Within r²SCAN, Cs5Rb2Au5 [C2/m] is found to have a 5p orbital population per Cs atom (occupied states) of 6.0, a Cs 5p-band center vs. EF (occupied states) of -10.65 eV, a 4p orbital population per Rb atom (occupied states) of 6.0, a Rb 4p-band center vs. EF (occupied states) of -13.19 eV, a 5d orbital population per Au atom (occupied states) of 9.9 and an Au 5d-band center vs. EF (occupied states) of -4.15 eV.
Al2Zn4Ca [I4/mmm] was studied in r²SCAN, where its imaginary part of the interband dielectric function at 0.5 eV equals 81, its imaginary part of the interband dielectric function at 0.75 eV equals 58, its imaginary part of the interband dielectric function at 1 eV equals 56, its imaginary part of the interband dielectric function at 1.25 eV equals 50, its imaginary part of the interband dielectric function at 1.5 eV equals 41 and its imaginary part of the interband dielectric function at 2 eV equals 28.
Within r²SCAN+rVV10, Y4SbTe3 [Cmmm] is found to have a bulk modulus B of 66 GPa.
Within r²SCAN, SnZn2Au6 [C2/m] is found to have a calculated energy band gap of 0.0 eV.
KNaAmF6 [P-1] was studied in HSE, where its calculated energy band gap equals 3.2 eV.
Li6Fe2O7 [P-1] was studied in r²SCAN+U, where its energy offset ΔE to the next same-spin valence band equals 0.00 eV.
Within r²SCAN, InZr4AsN2 [P-6m2] is found to have an average imaginary part of the interband relative permittivity (800–2500 nm) of 34.
Co4MgSc [F-43m] was studied in r²SCAN, where its Vzz(Sc) equals 0.00 ×10²¹ V/m², its Vzz(Mg) equals 0.00 ×10²¹ V/m², its Vzz(Co) equals -3.19 ×10²¹ V/m², its Co quadrupolar asymmetry parameter ηQ equals 0.00, its magnitude of CQ(Co) equals 32.4 MHz and its highest zero-field quadrupole resonance frequency of the Co nuclei equals 6.94 MHz.
Within r²SCAN+rVV10, C10H8N4O2 [P-1] is found to have an elastic stiffness C45 of -0.2 GPa, an elastic stiffness C46 of 1.5 GPa and an elastic stiffness C56 of 0.3 GPa.
ZrTm3Li3Se8 [R-3m] was studied in r²SCAN, where its DOS effective mass md* of the conduction band equals 0.88 m0, its 300 K effective density of conduction-band states NC equals 2.1e+19 cm⁻³, its splitting between the lowest and second-lowest conduction bands equals 0.02 eV, its hole effective mass mp* equals 0.82 m0, its mdh* equals 2.7 m0 and its 300 K effective density of valence-band states NV equals 1.1e+20 cm⁻³.
Ga6Ag5Mg [C2/m] was studied in r²SCAN, where its DOS at the Fermi level equals 0.30 per eV per atom.
VO2Te [C2/m] was studied in r²SCAN+U+rVV10, where its V-3d N(EF) per eV per V atom equals 0.28, its O-2p N(EF) per eV per O atom equals 0.031, its Te-5s N(EF) per eV per Te atom equals 0.028 and its Te-5p N(EF) per eV per Te atom equals 0.79.
Within r²SCAN+rVV10, BaSe3 [Pc] is found to have an average QTAIM atomic volume of Ba of 27.6 Å^3 and an average QTAIM atomic volume of Se of 32.9 Å^3.
Within r²SCAN+U, GaMn2Sr3O9 [P-3m1] is found to have a bulk resistivity times mean free path along the axis where the product is largest of 43.9 ×10⁻¹⁶ Ω m² and a spin polarisation of the current of -100 %.
Within HSE, GaFeTeO6 [P-31c] is found to have a calculated energy band gap of 3.5 eV.
Within r²SCAN, SrSeO4 [I41/amd] is found to have a mean net atomic charge of Sr from Bader analysis of 1.71 e, a mean net atomic charge of Se from Bader analysis of 3.01 e and a mean net atomic charge of O from Bader analysis of -1.18 e.